Simulation summary

We ran HSE06 on tetragonal TiWRu4ZnSn [P4/mmm, #123] and found that its density is 11.73 g/cm³ and its energy above competing phases is 80 meV/atom.

We ran r2SCAN+rVV10 on rhombohedral ordered In0.5Ga0.5As0.5P0.5 [R3m, #160] and found that its lattice thermal conductivity in its best direction at 300 K by the Boltzmann equation in r2SCAN is 22.57 W/(m K).